When Ga$_2$Al$_3$P$_4$As (Imm2) (biaxially strained by +1.2% in the (010) plane) is calculated with DFT-r2SCAN, the lowest zone-center optical phonon frequency (negative if imaginary) is 81.08 cm^-1, the direction-averaged optical dielectric constant is 8.354 and the isotropically averaged refractive index n(λ → ∞) is 2.890.